DFT results

r²SCAN run on ScFeIr (Imma) finished: Fermi-level DOS including spin-orbit effects = 0.59 per eV per atom, cohesive energy with SOC = 5.68 eV/atom